1. hydroxylated monoclinic HfO2(-111), with 2.3 terminal OH and 2.3 bridging OH per nm², reaction O-H* + GeI4 → O-GeI3* + HI (first ligand exchange), 1.31 nm² cell: r2SCAN+rVV10 length of the newly formed Ge–O bond in the product 1.71 angstrom